At the N12-SX level, a neutral Na-site vacancy in NaFe2BiO6 (R3, no. 146) (periodic cell with 40 atoms) (remark: doubtful: the moment doesn't fit the electron count, so bands are partly filled on this k-mesh) shows a calculated HOMO-LUMO gap of 0.000 eV, a total spin magnetic moment of the cell of 28 μB and a highest spin magnetic moment among all atomic sites of 3.219 μB.
At the DFT (PBEsol) level, a neutral vanadium-site vacancy (site 3 of 7) in V13Pd3 (Amm2, no. 38) (32-atom simulation cell, Pd-rich chemical potentials) shows an E_form of 2.79 eV.
According to hybrid DFT (HSE06), Ta2AlO6 (P42/mnm, no. 136) has a calculated energy band gap of 0.00 eV.
According to DFT (PBEsol), a Pb dopant on a Sb site in Mn2Ni9Sb (P4/mmm, no. 123) (on 1 of 4 sublattice sites) has an electronic density of states near the Fermi level (within about 0.4 eV) of 1.014 states/eV per atom, a DOS spin polarization near E_F of 9.79 %, a total spin magnetic moment of the cell of 38.1 μB and a highest spin magnetic moment among all atomic sites of 3.155 μB.
At the MS-B86bl level, the (10-11) face of diyttrium carbide electride (R-3m, no. 166) (15.2 Å thin film) (remark: doubtful: it includes the strain energy of another functional's geometry) shows a surface energy γ of 1.15 J/m².
At the AM05 level, C substituting for O (next to 2 Sc and 1 Ta) in wolframite-type ScTaO4 (P2/c) (1 in 16) shows a calculated widest DOS gap near the Fermi level E_F of 1.287 eV and a calculated HOMO-LUMO gap of 0.554 eV.
At the DFT (r2SCAN) level, Ga substituting for Sn (site 3 of 4) in Sn4Si4CGe7 (Cm) (25% Ga) shows an a-axis lattice constant of 27.36 Å, a lattice parameter b of 3.880 Å, a cell length c of 6.955 Å, an average distance from the dopant site to its nearest neighbor of 2.071 Å and a relative change in volume per atom of -3.305 %.
At the DFT (PBEsol) level, the (010) surface of MnFe2Ni3 (Amm2) (6.9 Å film) shows a workfunction of 4.54 eV.
At the DFT (PBEsol) level, Co2Ni2Cu3 (C2/m, no. 12) shows a total magnetic moment per atom of 0.63 μB per atom.
According to hybrid DFT (HSE06), Ga substituting for Ge in BaInAuGe2 (I4mm) (1 in 10) has an electronic density of states near the Fermi level (within about 0.4 eV) of 0.325 states/eV per atom.
At the hybrid DFT (HSE06) level, the (100) face of Sr8Ag (I4/mmm, no. 139) (13.7 Å thin film) (remark: doubtful: it includes the strain energy of another functional's geometry) shows a surface energy γ of 0.30 J/m².
According to r²SCAN+D3(BJ), a 2D sheet of GaSF (R3m, no. 160) (thickness 1 layer) has a calculated minimum vertical band gap of 4.124 eV.
At the r²SCAN+SOC level, a Bi dopant on an Ir site in RhIr2Te6 (C2/m, no. 12) (on 1 of 12 sublattice sites) (remark: doubtful: it includes the strain energy of another functional's geometry) shows a substitution energy E_sub of 2.25 eV.
According to r²SCAN-L, the (110) surface of TiMo2Al (F-43m) (11.0 Å film) (remark: doubtful: it includes the strain energy of another functional's geometry) has a surface energy γ of 2.08 J/m².
At the PET-OMAD-S (machine-learned potential) level, Ca2CuGe2 (C2/m, no. 12) (remark: without LO-TO splitting) shows a highest Γ-point phonon frequency of 234 cm^-1.
According to DFT (PBEsol), Cu substituting for Pd (site 3 of 3) in PtPd5GeSi2 (Amm2) (1 in 20) has a substitution energy E_sub of 0.70 eV.